With r2SCAN with spin–orbit coupling, we obtain for electrons in AuTmGe (P6_3mc) (remark: The undoped crystal's own electrons and holes change the coefficient by 10 μV/K or more up to 10²¹ per cm³ at 300 K, up to 10²¹ at 600 K and up to 10²¹ at 900 K, and the second set's often at heavier doping and lower temperature too. Those values hang on the overlap, and on giving electrons and holes the same relaxation time. r2SCAN can close a real gap) a thermoelectric power at 600 K and a carrier density of 1e+18 cm⁻³ of -39 μV/K, a thermoelectric power at 600 K and a carrier density of 1e+19 cm⁻³ of -40 μV/K, a thermoelectric power at 600 K and a carrier density of 1e+20 cm⁻³ of -54 μV/K and a thermoelectric power at 600 K and a carrier density of 1e+21 cm⁻³ of -93 μV/K.
Calculations on KCs2As (P6_3/mmc) (calculated at 300 K) with r2SCAN+rVV10 yield a cubic-to-harmonic force ratio in percent at classical thermal displacements of 26, a four-phonon scattering as a percentage of all scattering of heat-carrying phonons of 16 and a coherence contribution to lattice thermal conductivity in percent of 18.
With HSE06 with spin–orbit coupling, we obtain for electrons in Al2Te5 (C2/m) a thermoelectric power at 600 K and a carrier density of 1e+18 cm⁻³ of -542 μV/K, a thermoelectric power at 600 K and a carrier density of 1e+19 cm⁻³ of -347 μV/K, a thermoelectric power at 600 K and a carrier density of 1e+20 cm⁻³ of -173 μV/K and a thermoelectric power at 600 K and a carrier density of 1e+21 cm⁻³ of -74 μV/K.
With DFT-r2SCAN, we obtain for YBi2O4I (P4/mmm) an average frequency weighted by the Y partial VDOS of 171 cm⁻¹, an average frequency weighted by the Bi partial VDOS of 111 cm⁻¹, an average frequency weighted by the O partial VDOS of 380 cm⁻¹ and an average frequency weighted by the I partial VDOS of 73 cm⁻¹.
Calculations on V3RbCs2F12 (P-1) with r2SCAN+U yield a mean on-site force constant Φii of Cs of 27 N/m, a mean on-site force constant Φii of Rb of 52 N/m, a mean on-site force constant Φii of V of 405 N/m and a mean on-site force constant Φii of F of 121 N/m.
Calculations on YBaSi4N7 (P6_3mc) with DFT-r2SCAN yield a maximum longitudinal piezoelectric coefficient e33* of 0.17 C/m2, a highest longitudinal piezoelectric charge constant d of 0.8 pC/N, a maximum shear piezoelectric response d_shear of 1.4 pC/N, an absolute value of the hydrostatic piezoelectric charge coefficient of 0.5 pC/N, a maximum longitudinal g coefficient of 7.6 mV m/N and a largest squared electromechanical coupling coefficient for thickness vibration of 0.1 %.
With DFT-r2SCAN, we obtain for AlNiHo (P-62m) a resistivity ρ at 300 K of 40.0 micro-ohm cm.
Calculations on holes in MgCN2 (R-3m) with HSE06 with spin–orbit coupling yield a thermoelectric power at 600 K and a carrier density of 1e+18 cm⁻³ of 731 μV/K, a thermoelectric power at 600 K and a carrier density of 1e+19 cm⁻³ of 533 μV/K, a thermoelectric power at 600 K and a carrier density of 1e+20 cm⁻³ of 336 μV/K and a thermoelectric power at 600 K and a carrier density of 1e+21 cm⁻³ of 155 μV/K.